[r2SCAN] Co5NiCu4 [P3m1]: net moment = 1.0 μB/atom
[HSE06] MnBPb [P21/m], spins up-down-up-down: net moment = 0.0 μB/atom